a free-standing (001) film of 6 cation layers cut from polar orthorhombic (Pca21) ZrO2, polar axis c, with 1 HF taken up on each face per 27 Å² cell, faces named by its polarization as cut by HSE06 on r2SCAN+rVV10 geometries (remark: not checked against measurements; the film left that phase as it relaxed, and what it became depends on the search; sensitive to the arrangement of H; the k-mesh can miss a band edge) → ionisation energy of the positively polarised face 8.28 eV, IP on the negative side of the polarization 8.50 eV, electron affinity of the positive polar surface 2.83 eV, electron affinity χ of the negatively poled surface 3.05 eV, calculated bandgap (counting any surface states) 5.5 eV